Crystal; Method; Remark; Periphery-diffusion hopping rate per path along the foot of the step at 25 °C [s⁻¹]; Periphery-diffusion hopping rate per path along the foot of the step at 100 °C [s⁻¹]; Periphery-diffusion hopping rate per path along the foot of the step at 250 °C [s⁻¹]; Periphery-diffusion hopping rate per path along the foot of the step at 400 °C [s⁻¹]
single Co adatom at a densely packed step edge of Cu(100); transition-state theory on RPBE with r2SCAN+rVV10's prefactor; the same calculation in r2SCAN+rVV10 missed its lab check on barriers; 5e+06; 7.7e+07; 1.7e+09; 9.6e+09